| crystal | symmetry | system | theory | remark | result |
|---|---|---|---|---|---|
| TiNbCAs | No. 164 | neutral Nb-on-As antisite defect (NbAs), 32-atom cell, chemical potentials of the pure elements | PET-OMAD-S (machine-learned potential) | - | defect formation energy 3.46 eV |
| CaAuCuGe2 | I-4m2 | neutral Cu vacancy, 25-atom cell | r2SCAN | - | DOS within ~0.4 eV of EF 0.340 states/eV per atom |
| Ir3S2Te4 | C2/m | - | HSE06 | doubtful: it includes the strain energy of another functional's geometry | ΔHf -0.44 eV atom⁻¹ |
| ordered Ga0.6Al0.4P0.6Sb0.4 | No. 44 | - | r2SCAN | doubtful | average electron effective mass 0.25 m_e |
| V5S4 | I4/m | I substituting for S, 1 in 12 | r2SCAN+SOC | - | DOS within ~0.4 eV of EF 0.648 states/eV per atom |
| Ru6Ta5MoNi4 | No. 42 | - | r2SCAN+rVV10 | doubtful: it includes the strain energy of another functional's geometry | ΔH_mix relative to Ru3Mo3Ni2 (P4mm) and Ru3Ta3Ni2 (P4mm) -22.88 meV atom⁻¹ |
| MAX-phase Ti2GaN | - | Mo replacing Ti (MoTi), site fraction 1/16 | LDA | doubtful: it includes the strain energy of another functional's geometry | substitution energy E_sub 1.89 eV |
| Cs2SrZn2S4(110) surface | No. 12 | d_slab = 11.8 Å | WC | - | ionization potential 4.70 eV |
| H8N2IBr | P4mm | - | HSE06+D3 | - | Voigt–Reuss–Hill shear modulus 7.43 GPa; modulus of elasticity (Hill average) 18.39 GPa; ΔH_mix relative to H4NI (P4/nmm) and H4NBr (P4/nmm) 4.115 meV atom⁻¹; VRH Poisson's ratio 0.237 |
| NiAu4Cu5(101) surface | No. 123 | d_slab = 11.0 Å | EAM (force field) | - | γ_surf 1.53 J m⁻² |
| SrHOCl | No. 186 | I replacing Cl (ICl), site fraction 1/8 | HSE06 | - | theoretical largest energy gap near the Fermi level 5.755 eV; theoretical ε(lowest unoccupied) − ε(highest occupied) 5.755 eV |
| W2MoCrN4 | No. 189 | - | PBEsol | - | lattice parameter along the a axis 4.831 Å; c-axis lattice parameter 11.19 Å; ρ 12.59 g cm⁻³; mean NN distance 2.092 Å; average distance from N to its 6 nearest neighbors 2.134 Å |